Calculated properties

Within r²SCAN, Tm3Mg2Al2 (Cmmm) is found to have a mean Bader charge (Tm) of 0.89 e, a mean Bader charge (Mg) of -0.10 e and a mean Bader charge (Al) of -1.24 e.
Ti6NiSb2 (P-62m) was studied in r²SCAN, where its mean Bader charge (Ti) equals 1.02 e, its mean Bader charge (Ni) equals -2.39 e and its mean Bader charge (Sb) equals -1.86 e.
Within r²SCAN, Y5Zn2 (C2/c) is found to have a mean Bader charge (Y) of 1.05 e and a mean Bader charge (Zn) of -2.63 e.
Within r2SCAN+rVV10, Cs2PoO3 (P-3) is found to have a mean Bader charge (Cs) of 0.85 e, a mean Bader charge (Po) of 1.98 e and a mean Bader charge (O) of -1.23 e.
RbCu(SeO4)2 (C2/m) was studied in r²SCAN, where its mean Bader charge (Rb) equals 0.93 e, its mean Bader charge (Cu) equals 1.38 e, its mean Bader charge (Se) equals 2.92 e and its mean Bader charge (O) equals -1.02 e.
Within r²SCAN, Sr2Zn3GaGe4 (P-4m2) is found to have a mean Bader charge (Sr) of 1.40 e, a mean Bader charge (Zn) of 0.05 e, a mean Bader charge (Ga) of 0.09 e and a mean Bader charge (Ge) of -0.76 e.
Rb3YBi2S6 (C2/m) was studied in r2SCAN+rVV10, where its mean Bader charge (Rb) equals 0.80 e, its mean Bader charge (Y) equals 2.04 e, its mean Bader charge (Bi) equals 1.39 e and its mean Bader charge (S) equals -1.20 e.
ScAg8Zn4 (I4/mmm) was studied in r²SCAN, where its mean Bader charge (Sc) equals 1.62 e, its mean Bader charge (Ag) equals -0.29 e and its mean Bader charge (Zn) equals 0.17 e.